Simulation summary

Within r2SCAN, MoNi7 (P-6m2) (biaxially strained by -0.5% in the (0001) plane) is found to have a DOS near EF (about ±0.2 eV) of 1.087 states/eV per atom, a strain energy of 0.803 meV/atom and an average in-plane stress (tensile positive) of -2.344 GPa.
Rb2SCl4Br2 (I4/mmm) was studied in HSE06, where its C13 equals 8.00 GPa, its C33 equals 17.56 GPa, its C44 equals 7.41 GPa, its ν_VRH equals 0.259, its polycrystalline P-wave velocity equals 2.521 km/s and its transverse acoustic velocity vT in polycrystalline form equals 1.439 km/s.
Within HSE06, Sc3Ag3Te2Se4 (C2/m) is found to have a minimum distance from Se to its nearest neighbors of 2.677 Å and a maximum first-shell bond length around selenium of 2.989 Å.
Fe9Co2Ni (P4/mmm) was studied in LDA, where its C13 equals 196.7 GPa, its C33 equals 291.8 GPa, its C44 equals 146.4 GPa, its highest spin magnetic moment among all atomic sites equals 2.445 μ_B, its MAE (positive for easy axis) equals -0.006 meV/atom and its Ku equals -0.089 MJ/m³.
Within LDA, PtCo2PdNi4 (Pmmm) is found to have a DOS near EF (about ±0.2 eV) of 1.417 states/eV per atom, a spin polarisation near the Fermi level of -71.18 % and a highest spin magnetic moment among all atomic sites of 1.682 μ_B.
Within rVV10, ordered ZrI2.5Cl0.5 (Amm2) is found to have a lowest zone-centre optic mode frequency (negative when imaginary) of 41.36 cm^-1.
HfRh6Sn (P4/mmm) was studied in HSE06 (remark: doubtful: it includes the strain energy of another functional's geometry), where its ΔEf equals -0.71 eV atom⁻¹.
Within rVV10, C6H16ClIN2Zn (C2/c) (3 GPa) is found to have a lowest zone-centre optic mode frequency (negative when imaginary) of 29.99 cm^-1.
Within PET-OMat-S+D3(BJ) (machine-learned potential), MgAl2S4 (R-3m) is found to have a VRH shear modulus G of 25.33 GPa, a Hill Young's modulus EH of 64.30 GPa, a C11 of 115.6 GPa, a C12 of 40.45 GPa, a C13 of 18.48 GPa and a C33 of 60.79 GPa.
Within r2SCAN, Ca8Zn6AlCd (Cmmm) is found to have a DOS near EF (about ±0.4 eV) of 0.610 states/eV per atom.
Within optB88-vdW, C8H32B6CrO2 (P21/c) (remark: not the ground state; doubtful: the run may have ended in a false, metastable or unconverged electronic or spin state) is found to have a highest spin magnetic moment among all atomic sites of 1.823 μ_B.
rock-salt NbN (1.5 GPa) was studied in PBEsol, where its mean carrier speed at the Fermi energy equals 9.051 10⁵ m/s and its enthalpy relative to the P63/mmc phase equals -22.25 meV/atom.
Within r2SCAN, Sc8AsPS4 (Amm2) is found to have a lattice parameter along the a axis of 12.19 Å, a unit cell dimension b of 3.670 Å, a lattice parameter c of 11.94 Å, a mass density of 3.691 g/cm³ and a mean nearest-neighbour (NN) spacing of 2.531 Å.
AlGaNb2O8 (Cm) (-0.5% axial strain in the [001] direction) was studied in r2SCAN, where its strain energy equals 0.261 meV/atom and its stress along the uniaxial loading direction (positive for tension) equals -1.212 GPa.
Within PBEsol, Co2Al3 (I4/mmm) is found to have a lowest zone-centre optic mode frequency (negative when imaginary) of 179.6 cm^-1.
Within HSE06, Ag2Cr2SnS6 (C2/c) is found to have a theoretical band gap of 1.91 eV.
In4GaAsSb4 (Imm2) was studied in PET-OMat-S (machine-learned potential), where its VRH shear modulus G equals 20.29 GPa, its Hill Young's modulus EH equals 51.96 GPa, its ν_VRH equals 0.280, its empirical Vickers hardness estimate equals 3.064 GPa, its polycrystalline P-wave velocity equals 3.521 km/s and its transverse acoustic velocity vT in polycrystalline form equals 1.945 km/s.
Within PBEsol, CsRbZnFeH6 (P3m1) is found to have an average volume per atom of 14.4 Å³ per atom.
Hf3Ti2S5Se5 (Cm) (biaxially strained by -2% in the (010) plane) was studied in rVV10, where its average volume per atom equals 22.5 Å³ per atom.
Zr5Ge3 (P63/mcm) (biaxially strained by -1% in the (0001) plane) was studied in PBEsol, where its DOS near EF (about ±0.4 eV) equals 0.542 states/eV per atom, its strain energy equals 4.304 meV/atom and its average in-plane stress (tensile positive) equals -3.485 GPa.
Cu2InSn (Amm2) was studied in MS1, where its DOS near EF (about ±0.2 eV) equals 0.296 states/eV per atom and its mean carrier speed at the Fermi energy equals 11.94 10⁵ m/s.
Within r2SCAN, CsRb3Gd4S8 (R-3m) (using the CsRb3Gd4Se8 cell parameters) is found to have a C44 of 14.10 GPa, a highest spin magnetic moment among all atomic sites of 7.012 μ_B, a ν_VRH of 0.195, a polycrystalline P-wave velocity of 3.552 km/s, a transverse acoustic velocity vT in polycrystalline form of 2.186 km/s and a θD from elastic constants of 226.3 K.
Within HSE06, Sc6ZrTiO2 (Cm) is found to have a DOS near EF (about ±0.2 eV) of 0.702 states/eV per atom.
Pb2NbTaO6 (P4/mmm) (at 12 GPa) was studied in rSCAN, where its theoretical band gap equals 0.00 eV.
Within PBEsol, Na2AgCoCl6 (P-3m1) is found to have a ΔEf of -1.02 eV atom⁻¹.
Within TM, MgPt4PdSb (P4/mmm) is found to have a ΔEf of -0.46 eV atom⁻¹.
Within r2SCAN, BaAgCuAs2 (P4/nmm) is found to have a mass density of 7.094 g/cm³, a mean nearest-neighbour (NN) spacing of 2.745 Å, a lattice parameter along the a axis of 4.534 Å, a lattice parameter c of 10.44 Å and a first-shell ⟨d⟩ at the As site of 2.631 Å.
Na3VTe4 (I-43m) was studied in PBEsol, where its B0 equals 20 GPa.
Within PBEsol, Ni2Cu7 (Immm) (using the Ag2Cu7 cell parameters) is found to have a magnetization M of 0.09 μB/atom.
Within HSE06, V2OF5 (C2) (biaxially strained by -3.6% in the (001) plane) is found to have a magnetization M of 0.38 μB/atom.
Ag4NiIn3 (P2/m) was studied in PET-OMat-S (machine-learned potential), where its ΔEf equals 0.01 eV atom⁻¹.
Within MACE-MPA-0 (machine-learned potential), Hg2SiSe4 (I-42m) is found to have an average volume per atom of 29.4 Å³ per atom.